compound; space group; system; functional; formation energy per atom [eV per atom]; measured
IrBe; Pm-3m; -; DFT (r2SCAN); -0.58; -
CsMgH3 (cesium magnesium hydride); R-3m; -; DFT (r2SCAN); -0.34; -
Ba2CdAs2 (barium cadmium arsenide); Pmmn; -; DFT (r2SCAN); -1.13; -
CrOBr; Pmmn; -; r2SCAN+U+rVV10; -1.71; -
LaRu2P2 (lanthanum ruthenium phosphide); I4/mmm; -; DFT (r2SCAN); -1.16; -
Al2GeTe4; R-3m; -; r2SCAN+rVV10; -0.34; -
CaPd5; P4/mmm; -; DFT (r2SCAN); -0.34; -
CsHf3ZrN5 (cesium hafnium zirconium nitride); P6_3mc; -; r2SCAN+rVV10; -1.74; -
LiSi5BO12; Cc; -; DFT (r2SCAN); -2.86; -
Ba-Pt-Ag compound Ba2PtAg; P2_1/m; -; DFT (r2SCAN); -0.58; -
Rh-Sn compound RhSn; Pnma; spin-unpolarized; DFT (r2SCAN); -0.49; -
HgCd2F6; P-3m1; -; r2SCAN+rVV10; -2.23; -
V2Si2O9; Pmn2_1; -; DFT (r2SCAN); -2.68; -
RaRh2Ge2 (radium rhodium germanide); I4/mmm; -; DFT (r2SCAN); -0.75; -
NdTaO4 (neodymium tantalum oxide); C2/c; -; DFT (r2SCAN); -3.50; -
RuAsTe; P2_1/c; -; r2SCAN+rVV10; -0.49; -
CrCl2 (chromium chloride); P-4m2; -; r2SCAN+rVV10; -1.26; CrCl2 (orthorhombic, Pnnm): formation enthalpy -94.5 kcal/mol, or -1.37 eV/atom (298 K)
YRh2Ge2 (yttrium rhodium germanide); I4/mmm; -; DFT (r2SCAN); -0.96; -
LaBe3N3 (lanthanum beryllium nitride); Pm-3n; -; DFT (r2SCAN); -1.18; -
Ba2IrAu; Fm-3m; -; DFT (PBE); -0.28; -
ZnAl2Se4 (zinc aluminum selenide); I-4; -; HSE06+D3; -0.95; -
K12VO4(PO4)3; Pm; spin-unpolarized; DFT (r2SCAN); -2.39; -
Rb3LuBr6 (rubidium lutetium bromide); P2_1/c; -; r2SCAN+rVV10; -2.05; -
Y3SnC; Pm-3m; -; DFT (r2SCAN); -0.78; -